Calculated properties

| compound | symmetry | system | functional | remark | substitution energy [eV] |
|---|---|---|---|---|---|
| V3Ni | Pm-3n, no. 223 | Ni-site Cd (Cd_Ni), 1/8 substitution | r2SCAN-L | doubtful: it includes the strain energy of another functional's geometry | 2.33 |
| SrIn6Ga2 | P4/mmm | Zn substituting for Ga, 1 in 8 | DFT-r2SCAN | - | 0.04 |
| ordered Ga0.2Al0.8As0.6Sb0.4 | I-4m2, no. 119 | Al-site Ge (GeAl) (site 1 of 2), 1/20 substitution | DFT-PBEsol | doubtful | 1.21 |
| Hf2GaN | R-3m | Zr substituting for Hf, 1 in 14 | DFT-PBEsol | - | -0.17 |
| gold | C2/m, no. 12 | Pd on a lattice site (PdAu) (site 2 of 2), 1/27 substitution | DFT-r2SCAN | - | -0.37 |
| RuAl2 | Fddd, no. 70 | Al-site Mg (MgAl), 1/16 substitution | rev-vdW-DF2 | doubtful: it includes the strain energy of another functional's geometry | 1.43 |
| GaAl2N2P | P3m1, no. 156 | Al-site Mg (MgAl) (site 3 of 4), 1/16 substitution | r2SCAN+SOC | - | -0.19 |
| VMn2As | Fm-3m | Ge substituting for As, 1 in 8 | MACE-MPA-0 (machine-learned potential) | - | -0.30 |
| RuTlF6 | R-3, no. 148 | Ru-site Ti (TiRu), 1/4 substitution | DFT-r2SCAN | - | -6.31 |
| Cu9Sn2Sb | C2/m, no. 12 | Cu-site Zn (ZnCu) (site 1 of 4), 1/36 substitution | DFT-HSE06 | - | 0.29 |
| AgCu3Al12 | Fmmm, no. 69 | Cu-site Au (AuCu) (next to 4 Ag and 8 Al), 1/6 substitution | DFT-HSE06 | - | -0.30 |
| body-centered cubic tungsten | - | Y on a lattice site (YW), 1/32 substitution | r2SCAN+SOC | - | 2.36 |